Calculated properties

Crystal, Space group, System, Method, Remark, Lattice thermal conductivity κ_L along c at 300 K [W m⁻¹ K⁻¹], experiment
3R-WSe2, R3m, -, r2SCAN+rVV10, doubtful, 2.112, "WSe2 (phase not stated): thermal conductivity = 0.05 W/(m K) (along c, record low value, not typical of bulk crystal)"
ordered Cd0.25Hg0.25Zn0.5Te, No. 156, -, GGA-PBEsol, doubtful, 1.321, -
InGa4AlAs6, No. 156, -, r²SCAN, doubtful, 13.43, -
MgCd5Se4Te2, No. 157, -, r²SCAN, doubtful, 3.384, -
ScTaO4, I-4m2, -, r²SCAN, doubtful: two programs disagree under PBEsol, 4.619, -
In2GaPBi2, P3m1, -, GGA-PBEsol, "doubtful; metallic, and in good metals electrons carry most of the heat; the lattice part leaves out scattering by electrons, so may be too high", 1.642, -
CuAu-ordered Al0.5Ga0.5N, No. 115, 1/1 superlattice, GGA-PBEsol, doubtful: two programs disagree under PBEsol, 105.7, -
ordered In0.25Ga0.75P0.75As0.25, No. 156, -, r²SCAN, doubtful, 29.86, -